DFT results

Hg3(BO3)2 (mercury(II) orthoborate) (space group R-3c)
functional: r2SCAN+rVV10
high-frequency edge of the phonon DOS: 1360 1/cm
highest Γ-point LO phonon wavenumber: 1360 1/cm
mean phonon frequency: 457 1/cm
Debye temperature from the mean lattice vibrational frequency: 877 K
widest phononic band gap: 297 1/cm
zero-point vibrational energy (ZPVE): 85.0 meV per atom

In2AsP (space group P-4m2)
functional: r2SCAN+rVV10
high-frequency edge of the phonon DOS: 329 1/cm
highest Γ-point LO phonon wavenumber: 324 1/cm
mean phonon frequency: 176 1/cm
Debye temperature from the mean lattice vibrational frequency: 338 K
widest phononic band gap: 59 1/cm
zero-point vibrational energy (ZPVE): 32.8 meV per atom

FeCu4Ge2S7 (space group C2)
functional: r2SCAN meta-GGA
high-frequency edge of the phonon DOS: 399 1/cm
highest Γ-point LO phonon wavenumber: 394 1/cm
mean phonon frequency: 212 1/cm
Debye temperature from the mean lattice vibrational frequency: 406 K
widest phononic band gap: 61 1/cm
zero-point vibrational energy (ZPVE): 39.4 meV per atom

Ca2(BO3)Cl (space group P21/c)
functional: r2SCAN meta-GGA
high-frequency edge of the phonon DOS: 1354 1/cm
highest Γ-point LO phonon wavenumber: 1354 1/cm
mean phonon frequency: 417 1/cm
Debye temperature from the mean lattice vibrational frequency: 799 K
widest phononic band gap: 264 1/cm
zero-point vibrational energy (ZPVE): 77.5 meV per atom

SnRhEr (space group P-62m)
functional: r2SCAN meta-GGA
high-frequency edge of the phonon DOS: 200 1/cm
mean phonon frequency: 117 1/cm
Debye temperature from the mean lattice vibrational frequency: 224 K
widest phononic band gap: 7 1/cm
zero-point vibrational energy (ZPVE): 21.7 meV per atom
cV(298 K): 0.187 J g⁻¹ K⁻¹

Zn2Ba2AsPO (space group Cm)
functional: r2SCAN meta-GGA
high-frequency edge of the phonon DOS: 451 1/cm
highest Γ-point LO phonon wavenumber: 451 1/cm
mean phonon frequency: 161 1/cm
Debye temperature from the mean lattice vibrational frequency: 308 K
widest phononic band gap: 62 1/cm
zero-point vibrational energy (ZPVE): 29.9 meV per atom

Cr2AgYO8 (space group I-4m2)
functional: r2SCAN meta-GGA
high-frequency edge of the phonon DOS: 992 1/cm
highest Γ-point LO phonon wavenumber: 980 1/cm
mean phonon frequency: 377 1/cm
Debye temperature from the mean lattice vibrational frequency: 723 K
widest phononic band gap: 378 1/cm
zero-point vibrational energy (ZPVE): 70.1 meV per atom

A15 GaMo3
functional: r2SCAN meta-GGA
high-frequency edge of the phonon DOS: 294 1/cm
mean phonon frequency: 198 1/cm
Debye temperature from the mean lattice vibrational frequency: 379 K
widest phononic band gap: 0 1/cm
zero-point vibrational energy (ZPVE): 36.7 meV per atom
cV(298 K): 0.258 J g⁻¹ K⁻¹

Zn4TeSe3 (space group R3m)
functional: r2SCAN+rVV10
high-frequency edge of the phonon DOS: 246 1/cm
highest Γ-point LO phonon wavenumber: 246 1/cm
mean phonon frequency: 148 1/cm
Debye temperature from the mean lattice vibrational frequency: 284 K
widest phononic band gap: 0 1/cm
zero-point vibrational energy (ZPVE): 27.5 meV per atom

BaAs (space group P-62m)
functional: r2SCAN+rVV10
high-frequency edge of the phonon DOS: 248 1/cm
mean phonon frequency: 105 1/cm
Debye temperature from the mean lattice vibrational frequency: 202 K
widest phononic band gap: 38 1/cm
zero-point vibrational energy (ZPVE): 19.6 meV per atom
cV(298 K): 0.229 J g⁻¹ K⁻¹

CuRb2Br3 (space group Pnma)
functional: r2SCAN+rVV10
high-frequency edge of the phonon DOS: 171 1/cm
highest Γ-point LO phonon wavenumber: 171 1/cm
mean phonon frequency: 88 1/cm
Debye temperature from the mean lattice vibrational frequency: 169 K
widest phononic band gap: 8 1/cm
zero-point vibrational energy (ZPVE): 16.4 meV per atom

Sn3WP6O24 (space group R3)
functional: r2SCAN meta-GGA
high-frequency edge of the phonon DOS: 1289 1/cm
highest Γ-point LO phonon wavenumber: 1289 1/cm
mean phonon frequency: 509 1/cm
Debye temperature from the mean lattice vibrational frequency: 976 K
widest phononic band gap: 207 1/cm
zero-point vibrational energy (ZPVE): 94.6 meV per atom

In2Li3Na3F12 (space group Ia-3d)
functional: r2SCAN meta-GGA
high-frequency edge of the phonon DOS: 601 1/cm
mean phonon frequency: 274 1/cm
Debye temperature from the mean lattice vibrational frequency: 525 K
widest phononic band gap: 57 1/cm
zero-point vibrational energy (ZPVE): 50.9 meV per atom
cV(298 K): 0.769 J g⁻¹ K⁻¹

InTmBa2Se5 (space group Cmc21)
functional: r2SCAN+rVV10
high-frequency edge of the phonon DOS: 252 1/cm
highest Γ-point LO phonon wavenumber: 252 1/cm
mean phonon frequency: 118 1/cm
Debye temperature from the mean lattice vibrational frequency: 225 K
widest phononic band gap: 17 1/cm
zero-point vibrational energy (ZPVE): 21.9 meV per atom

C8H4KNO2 (space group P21/c)
functional: r2SCAN+rVV10
high-frequency edge of the phonon DOS: 3180 1/cm
mean phonon frequency: 964 1/cm
Debye temperature from the mean lattice vibrational frequency: 1849 K
widest phononic band gap: 1425 1/cm
zero-point vibrational energy (ZPVE): 179.2 meV per atom
cV(298 K): 0.915 J g⁻¹ K⁻¹

VRbBr3 (space group P-3c1)
functional: r2SCAN+U+rVV10
remark: has imaginary modes
high-frequency edge of the phonon DOS: 260 1/cm
highest Γ-point LO phonon wavenumber: 258 1/cm